Calculated properties

According to r2SCAN, MnZrGeN3 (Pc) has a computed band gap of 0.00 eV. At the r2SCAN+U level, GaAlTiO5 (P2/c) (no spin) shows a computed band gap of 3.62 eV. According to r2SCAN, W3Sn2 (Pmma) has a computed band gap of 0.00 eV. At the r2SCAN+rVV10 level, TiVO4(NO3) (P21/m) shows a computed band gap of 2.37 eV. At the HSE06 level, Ba2AsI (R-3m) shows a computed band gap of 1.91 eV. At the r2SCAN level, MnInAl2 (P42/mnm) shows a computed band gap of 0.00 eV. At the r2SCAN+U level, TiNb2O5 (P-1) shows a computed band gap of 0.47 eV. At the HSE06 level, Cs2MnInF6 (P42/mmc) shows a computed band gap of 2.61 eV. According to r2SCAN+U, GaV2O4 (I41/amd) has a computed band gap of 0.15 eV. At the r2SCAN level, CaRu2As2 (I4/mmm) shows a computed band gap of 0.00 eV. At the r2SCAN level, K2ZnO(O2) (Cmc21) shows a computed band gap of 2.66 eV. According to r2SCAN, CuNbO4 (Imma) has a computed band gap of 0.25 eV. At the HSE06 level, P2O5 (Fdd2) shows a computed band gap of 7.63 eV. As measured, P2O5 (amorphous) has an optical gap of 8.6 eV (UV absorption edge). At the r2SCAN+U level, Nd2Cu2O5 (P42/m) (remark: 4f levels left out) shows a computed band gap of 1.54 eV. According to r2SCAN, RuSi2 (P4/mmm) has a computed band gap of 0.00 eV. At the r2SCAN level, CaPd5 (P6/mmm) shows a computed band gap of 0.00 eV.